Computed values

Crystal, Symmetry, Method, Absorption of a small sphere in water (400 to 700 nm) [μm²/μm³], Absorption of a small sphere in water (700 to 1350 nm) [μm²/μm³]
InSb2Te, No. 123, r2SCAN+rVV10, 13, 3.5
Sr2Rh4GaSb3, P-4m2, r2SCAN meta-GGA, 28, 6.3
CaIrZn3, P4/nmm, r2SCAN meta-GGA, 19, 4.2
AgZnAl2, No. 166, r2SCAN meta-GGA, 7.2, 1.9
YSc4Pt5, No. 123, r2SCAN meta-GGA, 32, 4.9
Zr4Au2In5, P2/m, r2SCAN meta-GGA, 13, 4.9
Sc6InAl5, Immm, r2SCAN meta-GGA, 15, 3.0
LaMgPdSi2, No. 119, r2SCAN meta-GGA, 14, 6.4